Simulation summary

## tetragonal (P42/nmc) ZrO2 with Gd on 12.5% of the cation sites, Ti on 6.25% of the cation sites and compensating vacancies on 3.12% of the O sites, stress-free, one quasi-random Zr26Gd4Ti2O62 cell
HSE06 hybrid DFT results
remark: not checked against measurements; the tetragonal cell is distorted, and is tetragonal only on average; the cell is held, and may deform if free
average high-frequency dielectric constant ε∞: 4.66

## HfO2 in the monoclinic P21/c phase with cation-site fractions of 3.12% Y and 3.12% Gd and a compensating O-site vacancy fraction of 1.56%, stress-free, one quasi-random Hf30YGdO63 cell
DFT (PBEsol) results
remark: not checked against measurements
average high-frequency dielectric constant ε∞: 4.89

## (La, V)-codoped t-ZrO2 (P42/nmc) with dopants on 6.25% and 6.25% of cation sites, respectively, stress-free, one quasi-random Zr28La2V2O64 cell
r2SCAN+rVV10 results
remark: not checked against measurements
average high-frequency dielectric constant ε∞: 5.14

## tetragonal (P42/nmc) Hf0.5Zr0.5O2 with Ga on 12.5% of the cation sites and compensating vacancies on 3.12% of the O sites, clamped to the polar phase's (001) plane at +2% biaxial strain, in its own lowest orientation, one quasi-random Hf14Zr14Ga4O62 cell
DFT-LDA results
remark: not checked against measurements; the tetragonal cell is distorted, and is tetragonal only on average
average high-frequency dielectric constant ε∞: 5.11

## tetragonal (P42/nmc) phase of Hf0.5Zr0.5O2 doped with Ga on 6.25% of cation sites, with 1.56% of the O sites vacant for charge compensation, clamped to the polar phase's (111) plane at -1% biaxial strain, in its own lowest orientation, one quasi-random Hf15Zr15Ga2O63 cell
DFT-LDA results
remark: not checked against measurements; the tetragonal cell is distorted, and is tetragonal only on average
average high-frequency dielectric constant ε∞: 5.29

## ZrO2 in the monoclinic P21/c phase with cation-site fractions of 6.25% Al and 6.25% Ga and a compensating O-site vacancy fraction of 3.12%, stress-free, one quasi-random Zr28Al2Ga2O62 cell
r2SCAN meta-GGA results
remark: not checked against measurements
average high-frequency dielectric constant ε∞: 4.66

## tetragonal (P42/nmc) ZrO2 with Se on 1.56% of the anion sites, stress-free, Zr32O63Se cell
DFT (PBEsol) results
remark: not checked against measurements; the tetragonal cell is distorted, and is tetragonal only on average; the cell is held, and may deform if free
average high-frequency dielectric constant ε∞: 5.66

## polar orthorhombic (Pca21) ZrO2 with Gd on 6.25% of the cation sites and Nb on 6.25% of the cation sites, stress-free, one quasi-random Zr28Gd2Nb2O64 cell
r2SCAN meta-GGA results
remark: not checked against measurements
average high-frequency dielectric constant ε∞: 5.08